MoP [P$\bar{6}$m2, No. 187], vacancy-mediated migration of Pt, substitutional on the Mo site, paired with V_Mo / r2SCAN meta-GGA (remark: a structure wasn't relaxed in its final electronic state) / platinum Bader net charge in the minimum-energy state: -0.28 e / local magnetic moment on Pt in the most stable configuration: 0 μB / relaxation volume in the lowest-energy state: -0.3 Å3 / shortest Pt-P distance in the lowest-energy state: 2.48 Å / shortest Pt-Mo distance in the lowest-energy state: 3.15 Å
amorphous Ru$_{80}$P$_{20}$ with one Ru atom replaced by Pt, sample mean, one value per site / r2SCAN meta-GGA (remark: a learned potential made the glass) / Bader charge on the Pt atom: -0.51 e / Bader volume of Pt: 16.6 Å3 / magnetic moment of the platinum atom, m(Pt): 0 μB / nearest-neighbour distance from Pt: 2.38 Å
Mo [Im-3m], cleavage through a sheet of Pt on Mo sites in the (100) plane, 2.52 Pt per nm² or 1 per 4 primitive cells of the plane, neutral cell, cut between atomic planes 1.58 Å apart, with Pt on the relaxed surface after cleaving / r2SCAN meta-GGA (remark: r2SCAN probably overstates the clean faces' magnetism) / Bader charge on Pt: -1.13 e / d$_{min}$(Pt-Mo): 2.653 Å / z(Pt) − z(topmost host atom): 0.01 Å
TiSi$_2$ [Cmcm, No. 63], Pt substituting for Ti / r2SCAN meta-GGA / Bader charge on Pt: -1.62 e / Pt site moment, m(Pt): 0 μB / trace of the relaxation volume tensor: 7.9 Å3 / d$_{min}$(Pt-Si): 2.30 Å
single interstitial Pt atom in a-Ru$_{72}$B$_{28}$, relaxation started from the biggest holes in the network, averaged over sites / r2SCAN meta-GGA (remark: a learned potential made the glass) / Q$_B$(Pt), relaxed site: -0.54 e / volume assigned to platinum at rest by Bader partitioning of the charge density: 16.7 Å3 / magnetic moment on Pt at its relaxed site: 0 μB / equilibrium distance between Pt and the closest atom: 2.14 Å
an extra Pt atom in amorphous Si2N2O, charge +2, mean over cells' lowest sites / r2SCAN meta-GGA (remark: a learned potential made the glass; the guest binds to a flaw of the glass in some cells) / Bader charge on the Pt atom: 0.64 e / net magnetic moment (spin): 0.0 μB
an extra Pt atom in amorphous Ni60Nb40, relaxed from the largest voids, mean over sites / r2SCAN meta-GGA (remark: a learned potential made the glass) / Q$_B$(Pt), relaxed site: -1.30 e / volume assigned to platinum at rest by Bader partitioning of the charge density: 19.1 Å3 / magnetic moment on Pt at its relaxed site: 0 μB / equilibrium distance between Pt and the closest atom: 2.49 Å
Al$_3$Nb [I4/mmm, No. 139], vacancy-mediated migration of Pt, substitutional on the Al site, paired with V_Al / r2SCAN meta-GGA / platinum Bader net charge in the minimum-energy state: -3.10 e / local magnetic moment on Pt in the most stable configuration: 0 μB / relaxation volume in the lowest-energy state: -1.1 Å3 / shortest Pt-Al distance in the lowest-energy state: 2.64 Å / shortest Pt-Nb distance in the lowest-energy state: 2.94 Å
Mo$_2$N [I4$_1$/amd, No. 141], Pt substituting for Mo / r2SCAN meta-GGA / Bader charge on Pt: -0.61 e / Pt site moment, m(Pt): 0 μB / trace of the relaxation volume tensor: 4.7 Å3 / d$_{min}$(Pt-N): 2.35 Å / d$_{min}$(Pt-Mo): 2.63 Å